First-principles data

Calculations on a (110)-oriented surface of GaAlNAs [No. 17] (7.1-Å-thick slab) with HSEsol (remark: doubtful: this k-mesh is coarse for a metal) yield an electron affinity of 4.0 eV. With r2SCAN+SOC, we obtain for a neutral Ag interstitial in SrAg7Zn5 [C2] (26-atom cell) a density of states within about 0.4 eV of the Fermi level of 0.300 states/eV per atom. With DFT-r2SCAN, we obtain for N-site S (site 2 of 2) in Ti4AlN3 MAX phase (4.17% S doping) a largest spin moment on one atom of 0.060 μB. Calculations on Sb-site Bi (4-fold site) in BaPdZnSb2 [No. 67] (1-in-12 replacement) with DFT-r2SCAN yield a density of states within about 0.4 eV of the Fermi level of 0.277 states/eV per atom. Calculations on a (100)-oriented film of Ta4Rh5 (film thickness ~8 Å, {110}-oriented with respect to the parent cubic axes, Co in place of the outermost Rh) with DFT-r2SCAN (remark: doubtful: this method may have relaxed the cell to another structure than the given one) yield a work function of 4.1 eV. Calculations on CsRbH2Cl4 [No. 97] with DFT-r2SCAN yield a volume of 28 Å³ per atom. With DFT-HSE06, we obtain for Cd-site Zn (site 4 of 4) in Cd4HgSeTe4 [No. 1] (1-in-12 replacement) a substitution energy of 0.0 eV. Calculations on Al-site As (12-fold site) in ε-Fe5Al8 (1-in-16 replacement) with DFT-r2SCAN yield a density of states within about 0.4 eV of the Fermi level of 0.363 states/eV per atom, a spin polarisation near the Fermi level of -20.44 %, a net spin moment of the cell of 18.01 μB and a largest spin moment on one atom of 2.357 μB. With r2SCAN+D3(BJ), we obtain for tetragonal antiperovskite Li2HOCl (remark: doubtful) a lattice constant c of 3.691 Å. Calculations on Pb substituting for Ge in Pd6Ge2As [P31m] (1 in 12) with DFT-r2SCAN yield a lattice constant a of 6.830 Å, a lattice constant c of 3.418 Å, a mean distance from the doped site to its 9 nearest neighbours of 2.791 Å and a change in volume per atom of 1.365 %. Calculations on Ga-site Cd in Ca2InGaN2 [No. 99] (1-in-4 replacement) with DFT-r2SCAN (remark: doubtful) yield a density of states within about 0.4 eV of the Fermi level of 0.170 states/eV per atom. With DFT-PBEsol, we obtain for O-site H (3-fold site) in SrCuO2 [No. 63] (1-in-16 replacement) a density of states within about 0.4 eV of the Fermi level of 0.189 states/eV per atom. Calculations on Hf2GaN [R3m] with DFT-PBEsol yield a calculated band gap of 0.0 eV. With DFT-PBEsol, we obtain for a neutral Mo vacancy in Ti3WMo2B4 [Amm2] (30-atom cell) a density of states within about 0.4 eV of the Fermi level of 0.466 states/eV per atom. With DFT (LDA), we obtain for Cu4InSn2Bi [No. 25] a density of states within about 0.4 eV of the Fermi level of 0.342 states/eV per atom. With PET-OMat-S (machine-learned potential), we obtain for InZnVF6 [No. 149] (remark: without LO-TO splitting) a highest zone-center phonon frequency of 468 cm⁻¹.